First-principles data

With HSE06 hybrid DFT, we obtain for Ca2MoO4 (Pbca) a calculated least direct gap of 1.82 eV.
With r2SCAN+rVV10, we obtain for monoclinic Y4SnSbTe2 (P2/m) a colour CIELAB (L*) of 66, a colour CIELAB (a*) of -1, a colour CIELAB (b*) of 2 and a colour CIELAB (C*) of 3.
Calculations on YPt6Cu6 (Immm) with r2SCAN meta-GGA yield a colour CIELAB (L*) of 82, a colour CIELAB (a*) of 0.00, a colour CIELAB (b*) of 3 and a colour CIELAB (C*) of 3.
With r2SCAN meta-GGA, we obtain for rhombohedral LiSn2SeS3 (R-3m) an electrons per atom (filled shells, Sn 5s) of 1.4, a band centre from the Fermi level (filled shells, Sn 5s) of -7.97 eV, an electrons per atom (filled shells, Sn 5p) of 1.9, an electrons per atom (filled shells, Se 4p) of 4.6, a band centre from the Fermi level (filled shells, Se 4p) of -3.47 eV and an electrons per atom (filled shells, S 3p) of 4.7.
Calculations on Ta6FeRu (I4/mmm) with r2SCAN meta-GGA yield a volume of 16.6 Å³ per atom.
Calculations on orthorhombic potassium cerium zinc telluride (KCeZnTe3) (Cmcm) with HSE06 hybrid DFT yield a calculated band gap of 2.25 eV.
With r2SCAN meta-GGA, we obtain for tetragonal RhPd2In4 intermetallic (I4/mmm) an absorption of a small sphere in water (400 to 700 nm) of 22 μm²/μm³ and an absorption of a small sphere in water (700 to 1350 nm) of 8.1 μm²/μm³.
Calculations on orthorhombic Sc3Au2Zn9 intermetallic (Immm) with r2SCAN meta-GGA yield a calculated band gap with spin-orbit coupling of 0.00 eV.